DFT results

PBEsol on HSE06 geometries run on 4H-SiC in P63mc, B on C's site next to Be on Si's site, 4H polytype, charge -2, spin 1/2, on the hexagonal site of Si and the quasi-cubic site of C, about Cs symmetry, nucleus: Si with 3 C at 1.89 to 1.91 Å and 1 B at 1.91 Å, 1.91 Å from the atom with the most spin, mean of 2 alike finished: net unpaired spin inside the atomic Voronoi polyhedron = 0.022 electrons